Computed values

Crystal, Symmetry, Case, Functional, Remark, Result, lab value
Nb4InC2O, #187, "neutral In vacancy (V_In), periodic cell with 32 atoms", TM, -, N(E) within ~0.4 eV of EF 0.408 states/eV per atom, -
ScCuHfS4, Imma, "Cl substituting for S (next to 1 Cu, 1 Hf and 2 Sc), 1 in 16", DFT-PBEsol, -, substitution energy -0.24 eV, -
Y2IrSi2, #12, "Ag substituting for Ir (Ag_Ir), 1/6 substitution", optB86b-vdW, doubtful: it includes the strain energy of another functional's geometry, substitution energy 1.73 eV, -
Ba2UCoO6, #225, "Ag substituting for Co (Ag_Co), 1/4 substitution", DFT-r2SCAN, -, total magnetization of the cell 9.974 μ_B; highest spin magnetic moment among all atomic sites 2.704 μ_B, -
Cr4BiSe8, R-3m, "neutral Se vacancy (site 1 of 2), 26-atom cell", HSE12s, -, total magnetization of the cell 24.02 μ_B; highest spin magnetic moment among all atomic sites 3.312 μ_B, -
HfZrSe6, #2, -, rev-vdW-DF2, doubtful: it includes the strain energy of another functional's geometry, alloy formation enthalpy from the P21/m parent compounds HfSe3 and ZrSe3 -0.090 meV per atom, -
Ba2CoN2, -, "thin (001)-oriented layer, approximately 13 Å thick, indexed in the ordered unit cell, with C on the outermost N sites", DFT-HSE06, -, CBM depth below vacuum 1.52 eV, -
Sc4N2Se3, #12, "neutral Sc interstitial (Sc_i), periodic cell with 27 atoms", DFT-HSE06, -, calculated maximum gap around the Fermi energy 1.637 eV; calculated gap between the highest occupied and lowest unoccupied levels 0.000 eV, -
Ti2MnFe, Fm-3m, "(110) surface, 8.3 Å film", DFT-r2SCAN, doubtful, workfunction 4.54 eV, -
CuGe2P3(010) surface, #9, slab thickness = 5.7 Å, DFT-HSE06, -, calculated bandgap 0.00 eV, bulk CuGe2P3 (phase not stated): band gap 0.9 eV (298 K)
Hf2Nb2CN3, #10, -, DFT-PBEsol, -, lowest zone-center optical phonon frequency (negative if imaginary) 148.0 cm^-1, -
SrMgZn2Ge2, -, "thin (11-20)-oriented layer, thickness: approx. 9 Å, indexing: ordered cell", DFT-r2SCAN, -, E_vac − E_VBM 3.26 eV, -